Computed values

| crystal | space group | case | theory | q_Bader(Sb) [e] | atomic magnetic moment of antimony [Bohr magnetons] | trace of the relaxation volume tensor [Å3] | minimum Sb-Si distance [Å] | minimum Sb-Ti distance [Å] |
|---|---|---|---|---|---|---|---|---|
| titanium disilicide (TiSi2) | Cmcm | Sb_Si center, energetically preferred site among the inequivalent ones | r2SCAN | -0.51 | 0 | 11.9 | 2.65 | 2.72 |